Compound  Symmetry  Functional  Magnetic moment per atom [μB/atom]
CeYNi4  F-43m  r2SCAN  0.09